wurtzite GaN with Zn on 16.7% of the cation sites and Zr on 16.7% of the cation sites, (0001) film at +2% biaxial strain, one quasi-random Ga32Zn8Zr8N48 cell; r2SCAN+rVV10; Q$_{Bader}$(Ga), mean: 1.65 e; Q$_{Bader}$(Zn), mean: 1.10 e; Q$_{Bader}$(Zr), mean: 2.31 e; Q$_{Bader}$(N), mean: -1.67 e
cubic rocksalt (B1) GaN with 16.7% dysprosium substitution on the cation sublattice, fully relaxed Ga$_{40}$Dy$_8$N$_{48}$ supercell, one special quasi-random structure; r2SCAN+rVV10; Q$_{Bader}$(Ga), mean: 1.65 e; Q$_{Bader}$(Dy), mean: 1.96 e; Q$_{Bader}$(N), mean: -1.70 e
O-doped layered hexagonal Ga$_{0.75}$Sc$_{0.25}$N, held flat, with O on 12.5% of anion sites and 4.17% of cation sites vacant for compensation, fully relaxed Ga$_{34}$Sc$_{12}$N$_{42}$O$_6$ supercell, one special quasi-random structure; r2SCAN+rVV10; Q$_{Bader}$(Ga), mean: 1.71 e; Q$_{Bader}$(Sc), mean: 1.92 e; Q$_{Bader}$(N), mean: -1.74 e; Q$_{Bader}$(O), mean: -1.37 e
wurtzite GaN with Gd on 16.7% of the cation sites, (0001) film at -3% biaxial strain, one quasi-random Ga40Gd8N48 cell; r2SCAN+rVV10; Q$_{Bader}$(Ga), mean: 1.64 e; Q$_{Bader}$(Gd), mean: 1.88 e; Q$_{Bader}$(N), mean: -1.68 e
cubic rocksalt (B1) GaN with 41.7% erbium substitution on the cation sublattice, fully relaxed Ga$_{28}$Er$_{20}$N$_{48}$ supercell, one special quasi-random structure; r2SCAN+rVV10; Q$_{Bader}$(Ga), mean: 1.60 e; Q$_{Bader}$(Er), mean: 1.95 e; Q$_{Bader}$(N), mean: -1.75 e
wurtzite GaN with Be on 6.25% of the cation sites and compensating vacancies on 2.08% of the N sites, fully relaxed Ga$_{45}$Be$_3$N$_{47}$ supercell, one special quasi-random structure; r2SCAN+rVV10; Q$_{Bader}$(Ga), mean: 1.66 e; Q$_{Bader}$(Be), mean: 1.73 e; Q$_{Bader}$(N), mean: -1.70 e
wz-GaN with a cation-site Y concentration of 16.7%, fully relaxed Ga$_{40}$Y$_8$N$_{48}$ supercell, one special quasi-random structure; r2SCAN+rVV10; Q$_{Bader}$(Ga), mean: 1.64 e; Q$_{Bader}$(Y), mean: 2.00 e; Q$_{Bader}$(N), mean: -1.70 e
layered hexagonal phase of GaN with a lanthanum cation fraction of 16.7%, constrained to stay flat, ε$_{xx}$ = ε$_{yy}$ = -3% referred to the wurtzite phase's (0001) plane, one SQS realization, Ga$_{40}$La$_8$N$_{48}$; r2SCAN+rVV10; Q$_{Bader}$(Ga), mean: 1.59 e; Q$_{Bader}$(La), mean: 1.90 e; Q$_{Bader}$(N), mean: -1.64 e
h-BN-like GaN constrained to flat layers with 25% cation-site Sc forming continuous columns along [0001], Ga$_{36}$Sc$_{12}$N$_{48}$ supercell, zero stress; r2SCAN+rVV10; Q$_{Bader}$(Ga), mean: 1.68 e; Q$_{Bader}$(Sc), mean: 1.90 e; Q$_{Bader}$(N), mean: -1.74 e
gallium-doped Hf$_{0.5}$Zr$_{0.5}$O$_2$, antipolar orthorhombic phase (Pbca), 6.25% of cation sites doped, 1.56% of oxygen sites vacant as compensation, polar-phase (111) in-plane lattice, ε$_∥$ = 0%, this phase in its lowest-energy epitaxial orientation, single quasirandom Hf$_{15}$Zr$_{15}$Ga$_2$O$_{63}$ supercell; r2SCAN+rVV10; Q$_{Bader}$(Ga), mean: 2.00 e; Q$_{Bader}$(Hf), mean: 2.73 e; Q$_{Bader}$(Zr), mean: 2.68 e; Q$_{Bader}$(O), mean: -1.35 e
zinc blende GaN with Ge on 18.8% of the cation sites and compensating vacancies on 6.25% of the cation sites, stress-free, one quasi-random Ga36Ge9N48 cell; r2SCAN+rVV10; Q$_{Bader}$(Ga), mean: 1.66 e; Q$_{Bader}$(Ge), mean: 2.07 e; Q$_{Bader}$(N), mean: -1.63 e
Hf$_{0.5}$Zr$_{0.5}$O$_2$ in the monoclinic P21/c phase with cation-site fractions of 3.12% Ga and 3.12% Sc and a compensating O-site vacancy fraction of 1.56%, fully relaxed Hf$_{15}$Zr$_{15}$GaScO$_{63}$ supercell, one special quasi-random structure; r2SCAN+rVV10; Q$_{Bader}$(Ga), mean: 2.00 e; Q$_{Bader}$(Hf), mean: 2.72 e; Q$_{Bader}$(Zr), mean: 2.68 e; Q$_{Bader}$(Sc), mean: 2.12 e; Q$_{Bader}$(O), mean: -1.35 e
wz-GaN with a cation-site Sc concentration of 50%, (0001) layer biaxially strained by +2%, one Ga$_{24}$Sc$_{24}$N$_{48}$ quasirandom cell, no configurational averaging; r2SCAN+rVV10; Q$_{Bader}$(Ga), mean: 1.63 e; Q$_{Bader}$(Sc), mean: 1.90 e; Q$_{Bader}$(N), mean: -1.76 e
wz-GaN with a cation-site Y concentration of 8.33%, fully relaxed Ga$_{44}$Y$_4$N$_{48}$ supercell, one special quasi-random structure; r2SCAN+rVV10; Q$_{Bader}$(Ga), mean: 1.65 e; Q$_{Bader}$(Y), mean: 2.00 e; Q$_{Bader}$(N), mean: -1.68 e
wurtzite GaN co-doped with Zn (16.7% of cation sites) and Zr (16.7% of cation sites), fully relaxed Ga$_{32}$Zn$_8$Zr$_8$N$_{48}$ supercell, one special quasi-random structure; r2SCAN+rVV10; Q$_{Bader}$(Ga), mean: 1.65 e; Q$_{Bader}$(Zn), mean: 1.10 e; Q$_{Bader}$(Zr), mean: 2.30 e; Q$_{Bader}$(N), mean: -1.67 e
layered hexagonal GaN (layers constrained to be planar) doped with 18.8% Zn on the cation sublattice and charge-compensated by 6.25% vacancies on the N sublattice, fully relaxed Ga$_{39}$Zn$_9$N$_{45}$ supercell, one special quasi-random structure; r2SCAN+rVV10; Q$_{Bader}$(Ga), mean: 1.68 e; Q$_{Bader}$(Zn), mean: 1.09 e; Q$_{Bader}$(N), mean: -1.68 e
wz-GaN with a cation-site La concentration of 33.3%, (0001) layer biaxially strained by -1%, one Ga$_{32}$La$_{16}$N$_{48}$ quasirandom cell, no configurational averaging; r2SCAN+rVV10; Q$_{Bader}$(Ga), mean: 1.59 e; Q$_{Bader}$(La), mean: 1.82 e; Q$_{Bader}$(N), mean: -1.67 e
wz-GaN with a cation-site Lu concentration of 8.33%, (0001) layer biaxially strained by -3%, one Ga$_{44}$Lu$_4$N$_{48}$ quasirandom cell, no configurational averaging; r2SCAN+rVV10; Q$_{Bader}$(Ga), mean: 1.67 e; Q$_{Bader}$(Lu), mean: 1.93 e; Q$_{Bader}$(N), mean: -1.69 e
layered hexagonal (held flat) GaN with B on 8.33% of the cation sites, stress-free, one quasi-random Ga44B4N48 cell; r2SCAN+rVV10; Q$_{Bader}$(Ga), mean: 1.69 e; Q$_{Bader}$(B), mean: 2.27 e; Q$_{Bader}$(N), mean: -1.74 e
GaN, layered hexagonal, buckling suppressed by constraint, cation-site dopants Mg (12.5%) and Zr (12.5%), fully relaxed Ga$_{36}$Mg$_6$Zr$_6$N$_{48}$ supercell, one special quasi-random structure; r2SCAN+rVV10; Q$_{Bader}$(Ga), mean: 1.68 e; Q$_{Bader}$(Zr), mean: 2.32 e; Q$_{Bader}$(Mg), mean: 1.71 e; Q$_{Bader}$(N), mean: -1.77 e
wurtzite GaN with Sr on 4.17% of the cation sites and Hf on 4.17% of the cation sites, stress-free, one quasi-random Ga44Sr2Hf2N48 cell; r2SCAN+rVV10; Q$_{Bader}$(Ga), mean: 1.66 e; Q$_{Bader}$(Sr), mean: 1.44 e; Q$_{Bader}$(Hf), mean: 2.35 e; Q$_{Bader}$(N), mean: -1.68 e
(Ga, Ta):Hf$_{0.5}$Zr$_{0.5}$O$_2$, antipolar orthorhombic Pbca, Ga/(all cations) = 3.12%, Ta/(all cations) = 3.12%, fully relaxed Hf$_{15}$Zr$_{15}$GaTaO$_{64}$ supercell, one special quasi-random structure; r2SCAN+rVV10; Q$_{Bader}$(Ga), mean: 2.02 e; Q$_{Bader}$(Hf), mean: 2.73 e; Q$_{Bader}$(Zr), mean: 2.69 e; Q$_{Bader}$(Ta), mean: 3.04 e; Q$_{Bader}$(O), mean: -1.35 e
layered hexagonal (held flat) GaN, clamped to the wurtzite phase's (0001) plane at -3% biaxial strain; r2SCAN+rVV10; Q$_{Bader}$(Ga), mean: 1.65 e; Q$_{Bader}$(N), mean: -1.65 e
wz-GaN with a cation-site La concentration of 41.7%, fully relaxed Ga$_{28}$La$_{20}$N$_{48}$ supercell, one special quasi-random structure; r2SCAN+rVV10; Q$_{Bader}$(Ga), mean: 1.57 e; Q$_{Bader}$(La), mean: 1.82 e; Q$_{Bader}$(N), mean: -1.67 e
rock-salt phase of GaN containing 12.5 at.% Be (cation basis) with a compensating N-site vacancy fraction of 4.17%, fully relaxed Ga$_{42}$Be$_6$N$_{46}$ supercell, one special quasi-random structure; r2SCAN+rVV10; Q$_{Bader}$(Ga), mean: 1.72 e; Q$_{Bader}$(Be), mean: 1.73 e; Q$_{Bader}$(N), mean: -1.80 e
wz-GaN with a cation-site Gd concentration of 33.3%, (0001) layer biaxially strained by +2%, one Ga$_{32}$Gd$_{16}$N$_{48}$ quasirandom cell, no configurational averaging; r2SCAN+rVV10; Q$_{Bader}$(Ga), mean: 1.60 e; Q$_{Bader}$(Gd), mean: 1.89 e; Q$_{Bader}$(N), mean: -1.70 e
layered hexagonal phase of GaN with a scandium cation fraction of 33.3%, constrained to stay flat, ε$_{xx}$ = ε$_{yy}$ = +1% referred to the wurtzite phase's (0001) plane, one SQS realization, Ga$_{32}$Sc$_{16}$N$_{48}$; r2SCAN+rVV10; Q$_{Bader}$(Ga), mean: 1.68 e; Q$_{Bader}$(Sc), mean: 1.88 e; Q$_{Bader}$(N), mean: -1.75 e
layered hexagonal phase of GaN with a scandium cation fraction of 50%, constrained to stay flat, fully relaxed Ga$_{24}$Sc$_{24}$N$_{48}$ supercell, one special quasi-random structure; r2SCAN+rVV10; Q$_{Bader}$(Ga), mean: 1.66 e; Q$_{Bader}$(Sc), mean: 1.89 e; Q$_{Bader}$(N), mean: -1.78 e
layered hexagonal phase of GaN with a boron cation fraction of 4.17%, constrained to stay flat, fully relaxed Ga$_{46}$B$_2$N$_{48}$ supercell, one special quasi-random structure; r2SCAN+rVV10; Q$_{Bader}$(Ga), mean: 1.70 e; Q$_{Bader}$(B), mean: 2.26 e; Q$_{Bader}$(N), mean: -1.72 e
cubic rocksalt (B1) GaN with 41.7% lutetium substitution on the cation sublattice, fully relaxed Ga$_{28}$Lu$_{20}$N$_{48}$ supercell, one special quasi-random structure; r2SCAN+rVV10; Q$_{Bader}$(Ga), mean: 1.62 e; Q$_{Bader}$(Lu), mean: 1.98 e; Q$_{Bader}$(N), mean: -1.77 e
layered hexagonal (held flat) GaN with As on 8.33% of the anion sites, Ga$_{48}$N$_{44}$As$_4$ supercell, zero stress; r2SCAN+rVV10; Q$_{Bader}$(Ga), mean: 1.62 e; Q$_{Bader}$(N), mean: -1.67 e; Q$_{Bader}$(As), mean: -1.03 e
layered hexagonal phase of GaN with a lutetium cation fraction of 16.7%, constrained to stay flat, ε$_{xx}$ = ε$_{yy}$ = 0% referred to the wurtzite phase's (0001) plane, one SQS realization, Ga$_{40}$Lu$_8$N$_{48}$; r2SCAN+rVV10; Q$_{Bader}$(Ga), mean: 1.67 e; Q$_{Bader}$(Lu), mean: 1.95 e; Q$_{Bader}$(N), mean: -1.72 e